First-principles data

ZrSnSSe₃ [P3m1, trigonal], +2.4% (0001) biaxial strain, out-of-plane dimension fixed; r²SCAN+D3(BJ); m_e*: 0.46 m₀
Ga₂BAl₃N₆ [P31m, trigonal]; revPBE; m_e*: 0.29 m₀
SrCaSn2O6 [I-42m]; LAK; m_e*: 0.32 m₀
Hf₂ZrSnO₈ [Pmm2, orthorhombic]; GGA-PBEsol; m_e*: 0.50 m₀
AgHgSbS3 [Cc]; LDA; m_e*: 0.59 m₀
GaAl₂N₃ [Cmc2₁, orthorhombic], +4.5% shear, axes [010] and [100]; GGA-PBEsol; m_e*: 0.28 m₀
α-cesium antimony chloride [P321, trigonal]; LAK; m_e*: 0.93 m₀
MgGeO₂ [P4mm, tetragonal]; rev-vdW-DF2; m_e*: 0.61 m₀
CdMgSSe [P3m1, trigonal], [1-100] axis strained uniaxially by +1%; LDA; m_e*: 0.15 m₀
Pb₂TiSnO₆ [Fm-3m, cubic], [110] axis strained uniaxially by +2%; GGA-PBE; m_e*: 0.31 m₀
LuYAl2O6 [Imm2]; GGA-PBE; m_e*: 0.79 m₀
BaCuSeF [P4/nmm, tetragonal]; GGA-PBEsol; m_e*: 0.43 m₀
orthorhombic tridymite (silica) [C222₁, orthorhombic], [100] axis strained uniaxially by -0.5%; GGA-PBEsol; m_e*: 0.55 m₀ [measured: SiO2 (amorphous): electron mass = 0.5 m_e (film, tunnelling effective mass, thermally grown thin oxide, Fowler-Nordheim tunnelling)]
Hf3ZrO8 [Amm2]; r²SCAN; m_e*: 0.95 m₀
MgSc₂PbO₆ [Imm2, orthorhombic]; GGA-PBEsol; m_e*: 0.37 m₀
Sc₃In₂AlN₆ [P3m1, trigonal]; GGA-PBEsol; m_e*: 0.38 m₀